First-principles data

Q: What does r²SCAN+rVV10 shifted to the HSE06 gap give for TlCaTmBr6 [P-31c] (remark: 4f levels left out)?
A: The onset of direct absorption at 1 per μm is 4.94 eV, the calculated onset above band gap is 0.27 eV, the onset of direct absorption at 10 per μm is 5.16 eV, the direct absorption at 589 nm is 0.00 per μm and the efficiency of an ideal solar cell 0.5 μm thick by direct absorption is 0.0 %.

Q: What does r²SCAN shifted to the HSE06 gap give for KNa4GaO4 [Pbca]?
A: The onset of direct absorption at 1 per μm is 4.15 eV, the calculated onset above band gap is 0.01 eV, the onset of direct absorption at 10 per μm is 4.60 eV, the direct absorption at 589 nm is 0.00 per μm and the efficiency of an ideal solar cell 0.5 μm thick by direct absorption is 0.0 %.

Q: What does r²SCAN+U shifted to the HSE06 gap give for CsTiP2O7 [P2_1/c]?
A: The onset of direct absorption at 1 per μm is 3.32 eV, the calculated onset above band gap is 0.22 eV, the onset of direct absorption at 10 per μm is 6.01 eV, the direct absorption at 589 nm is 0.00 per μm and the efficiency of an ideal solar cell 0.5 μm thick by direct absorption is 0.9 %.

Q: What does r²SCAN+rVV10 shifted to the HSE06 gap give for LiGdBr4 [I4_1/a]?
A: The onset of direct absorption at 1 per μm is 4.73 eV, the calculated onset above band gap is 0.12 eV, the onset of direct absorption at 10 per μm is 4.87 eV, the direct absorption at 589 nm is 0.00 per μm and the efficiency of an ideal solar cell 0.5 μm thick by direct absorption is 0.0 %.

Task: estimate the r²SCAN shifted to the HSE06 gap result for Hf2ON2 [P1].
Answer: onset of direct absorption at 1 per μm 3.61 eV, calculated onset above band gap 0.48 eV, onset of direct absorption at 10 per μm 4.16 eV, direct absorption at 589 nm 0.00 per μm and efficiency of an ideal solar cell 0.5 μm thick by direct absorption 1.3 %

Q: What does r²SCAN+rVV10 shifted to the HSE06 gap give for Cs2MnSe2 [Ibam]?
A: The onset of direct absorption at 1 per μm is 3.47 eV, the calculated onset above band gap is 0.27 eV, the onset of direct absorption at 10 per μm is 3.70 eV, the direct absorption at 589 nm is 0.00 per μm and the efficiency of an ideal solar cell 0.5 μm thick by direct absorption is 1.2 %.

Task: estimate the r²SCAN+U shifted to the HSE06 gap result for KCr(C2O4)2·2H2O [C2/m].
Answer: onset of direct absorption at 1 per μm 5.27 eV, calculated onset above band gap 0.28 eV, onset of direct absorption at 10 per μm 5.47 eV, direct absorption at 589 nm 0.00 per μm and efficiency of an ideal solar cell 0.5 μm thick by direct absorption 0.0 %

Task: estimate the r²SCAN+rVV10 shifted to the HSE06 gap result for YInGa2Cl6 [R3].
Answer: onset of direct absorption at 1 per μm 3.89 eV, calculated onset above band gap 0.13 eV, onset of direct absorption at 10 per μm 3.93 eV, direct absorption at 589 nm 0.00 per μm and efficiency of an ideal solar cell 0.5 μm thick by direct absorption 0.1 %

Task: estimate the r²SCAN shifted to the HSE06 gap result for LaYO2(O2) [Cm].
Answer: onset of direct absorption at 1 per μm 5.62 eV, calculated onset above band gap 0.10 eV, onset of direct absorption at 10 per μm 5.88 eV, direct absorption at 589 nm 0.00 per μm and efficiency of an ideal solar cell 0.5 μm thick by direct absorption 0.0 %

Task: estimate the r²SCAN shifted to the HSE06 gap result for Ce(CN2)Br [P21/m].
Answer: onset of direct absorption at 1 per μm 4.24 eV, calculated onset above band gap 0.06 eV, onset of direct absorption at 10 per μm 6.01 eV, direct absorption at 589 nm 0.00 per μm and efficiency of an ideal solar cell 0.5 μm thick by direct absorption 0.0 %

Task: estimate the r²SCAN shifted to the HSE06 gap result for MgBeS2 [P-4m2].
Answer: onset of direct absorption at 1 per μm 4.99 eV, calculated onset above band gap 0.75 eV, onset of direct absorption at 10 per μm 5.79 eV, direct absorption at 589 nm 0.00 per μm and efficiency of an ideal solar cell 0.5 μm thick by direct absorption 0.0 %

Task: estimate the r²SCAN+rVV10 shifted to the HSE06 gap result for Rb2Mg2S3 [C2/m].
Answer: onset of direct absorption at 1 per μm 4.18 eV, calculated onset above band gap 0.80 eV, onset of direct absorption at 10 per μm 4.84 eV, direct absorption at 589 nm 0.00 per μm and efficiency of an ideal solar cell 0.5 μm thick by direct absorption 0.5 %

Task: estimate the r²SCAN+rVV10 shifted to the HSE06 gap result for C14H11NO [P-1].
Answer: onset of direct absorption at 1 per μm 4.01 eV, calculated onset above band gap 0.22 eV, onset of direct absorption at 10 per μm 4.11 eV, direct absorption at 589 nm 0.00 per μm and efficiency of an ideal solar cell 0.5 μm thick by direct absorption 0.1 %

Task: estimate the r²SCAN+rVV10 shifted to the HSE06 gap result for Pu3TeCl7 [P3m1].
Answer: onset of direct absorption at 1 per μm 2.79 eV, calculated onset above band gap 0.07 eV, onset of direct absorption at 10 per μm 3.11 eV, direct absorption at 589 nm 0.00 per μm and efficiency of an ideal solar cell 0.5 μm thick by direct absorption 7.1 %

Q: What does r²SCAN+U shifted to the HSE06 gap give for Fe2B2O5 [P1]?
A: The onset of direct absorption at 1 per μm is 3.71 eV, the calculated onset above band gap is 0.47 eV, the onset of direct absorption at 10 per μm is 5.96 eV, the direct absorption at 589 nm is 0.00 per μm and the efficiency of an ideal solar cell 0.5 μm thick by direct absorption is 0.9 %.

Q: What does r²SCAN shifted to the HSE06 gap give for Ba2SrO3 [Immm]?
A: The onset of direct absorption at 1 per μm is 3.83 eV, the calculated onset above band gap is 0.29 eV, the onset of direct absorption at 10 per μm is 4.94 eV, the direct absorption at 589 nm is 0.00 per μm and the efficiency of an ideal solar cell 0.5 μm thick by direct absorption is 0.3 %.

Task: estimate the r²SCAN shifted to the HSE06 gap result for ThHfN2Se [P2_1/m].
Answer: onset of direct absorption at 1 per μm 3.57 eV, calculated onset above band gap 0.46 eV, onset of direct absorption at 10 per μm 3.88 eV, direct absorption at 589 nm 0.00 per μm and efficiency of an ideal solar cell 0.5 μm thick by direct absorption 0.9 %

Q: What does r²SCAN shifted to the HSE06 gap give for Na4ScRh3O8 [R-3m]?
A: The onset of direct absorption at 1 per μm is 3.42 eV, the calculated onset above band gap is 0.26 eV, the onset of direct absorption at 10 per μm is 3.74 eV, the direct absorption at 589 nm is 0.00 per μm and the efficiency of an ideal solar cell 0.5 μm thick by direct absorption is 1.7 %.

Q: What does r²SCAN shifted to the HSE06 gap give for Sr4Nb2O9 [C2/c]?
A: The onset of direct absorption at 1 per μm is 4.84 eV, the calculated onset above band gap is 0.32 eV, the onset of direct absorption at 10 per μm is 5.26 eV, the direct absorption at 589 nm is 0.00 per μm and the efficiency of an ideal solar cell 0.5 μm thick by direct absorption is 0.0 %.

Q: What does r²SCAN+rVV10 shifted to the HSE06 gap give for C26H26Br2O2P2 [P-1]?
A: The onset of direct absorption at 1 per μm is 4.41 eV, the calculated onset above band gap is 0.11 eV, the onset of direct absorption at 10 per μm is 5.23 eV, the direct absorption at 589 nm is 0.00 per μm and the efficiency of an ideal solar cell 0.5 μm thick by direct absorption is 0.0 %.

Task: estimate the r²SCAN shifted to the HSE06 gap result for La2Te4O11 [C2/c].
Answer: onset of direct absorption at 1 per μm 4.87 eV, calculated onset above band gap 0.18 eV, onset of direct absorption at 10 per μm 4.99 eV, direct absorption at 589 nm 0.00 per μm and efficiency of an ideal solar cell 0.5 μm thick by direct absorption 0.0 %

Task: estimate the r²SCAN shifted to the HSE06 gap with spin–orbit coupling result for PbMg3Br8 [R-3m].
Answer: onset of direct absorption at 1 per μm 4.06 eV, calculated onset above band gap 0.45 eV, onset of direct absorption at 10 per μm 4.06 eV, direct absorption at 589 nm 0.00 per μm and efficiency of an ideal solar cell 0.5 μm thick by direct absorption 0.0 %

Task: estimate the r²SCAN+rVV10 shifted to the HSE06 gap result for C4H20N18O2 [P-1].
Answer: onset of direct absorption at 1 per μm 5.66 eV, calculated onset above band gap 0.14 eV, onset of direct absorption at 10 per μm 5.78 eV, direct absorption at 589 nm 0.00 per μm and efficiency of an ideal solar cell 0.5 μm thick by direct absorption 0.0 %

Task: estimate the r²SCAN+rVV10 shifted to the HSE06 gap result for C17H17NO3 [P2_1/m].
Answer: onset of direct absorption at 1 per μm 3.01 eV, calculated onset above band gap 0.11 eV, onset of direct absorption at 10 per μm 3.18 eV, direct absorption at 589 nm 0.00 per μm and efficiency of an ideal solar cell 0.5 μm thick by direct absorption 4.0 %

Task: estimate the r²SCAN+rVV10 shifted to the HSE06 gap result for C16H16BrNO [P21].
Answer: onset of direct absorption at 1 per μm 4.38 eV, calculated onset above band gap 0.00 eV, onset of direct absorption at 10 per μm 4.38 eV, direct absorption at 589 nm 0.00 per μm and efficiency of an ideal solar cell 0.5 μm thick by direct absorption 0.0 %

Task: estimate the r²SCAN+rVV10 shifted to the HSE06 gap result for C11H12Cl2 [P-1].
Answer: onset of direct absorption at 1 per μm 6.17 eV, calculated onset above band gap 0.16 eV, onset of direct absorption at 10 per μm 6.94 eV, direct absorption at 589 nm 0.00 per μm and efficiency of an ideal solar cell 0.5 μm thick by direct absorption 0.0 %

Task: estimate the r²SCAN shifted to the HSE06 gap result for K3InSi2O7 [P6_3/mmc].
Answer: onset of direct absorption at 1 per μm 6.30 eV, calculated onset above band gap 1.32 eV, onset of direct absorption at 10 per μm 6.83 eV, direct absorption at 589 nm 0.00 per μm and efficiency of an ideal solar cell 0.5 μm thick by direct absorption 0.0 %

Task: estimate the r²SCAN+rVV10 shifted to the HSE06 gap result for C6H4N2O10Zn [C2/c].
Answer: onset of direct absorption at 1 per μm 3.09 eV, calculated onset above band gap 0.01 eV, onset of direct absorption at 10 per μm 3.26 eV, direct absorption at 589 nm 0.00 per μm and efficiency of an ideal solar cell 0.5 μm thick by direct absorption 3.5 %

Task: estimate the r²SCAN shifted to the HSE06 gap result for TlUO3F [P21/m].
Answer: onset of direct absorption at 1 per μm 3.67 eV, calculated onset above band gap 0.04 eV, onset of direct absorption at 10 per μm 4.12 eV, direct absorption at 589 nm 0.00 per μm and efficiency of an ideal solar cell 0.5 μm thick by direct absorption 0.6 %

Task: estimate the r²SCAN shifted to the HSE06 gap result for K5U2O4F9 [C2/c].
Answer: onset of direct absorption at 1 per μm 5.59 eV, calculated onset above band gap 0.42 eV, onset of direct absorption at 10 per μm 6.10 eV, direct absorption at 589 nm 0.00 per μm and efficiency of an ideal solar cell 0.5 μm thick by direct absorption 0.0 %

Task: estimate the r²SCAN+U shifted to the HSE06 gap result for Yb2CoFeO6 [C2/m].
Answer: onset of direct absorption at 1 per μm 3.39 eV, calculated onset above band gap 0.58 eV, onset of direct absorption at 10 per μm 3.45 eV, direct absorption at 589 nm 0.00 per μm and efficiency of an ideal solar cell 0.5 μm thick by direct absorption 1.4 %

Task: estimate the r²SCAN+U shifted to the HSE06 gap result for K2Mn3(HPO3)4 [R-3m].
Answer: onset of direct absorption at 1 per μm 6.20 eV, calculated onset above band gap 0.35 eV, onset of direct absorption at 10 per μm 7.19 eV, direct absorption at 589 nm 0.00 per μm and efficiency of an ideal solar cell 0.5 μm thick by direct absorption 0.0 %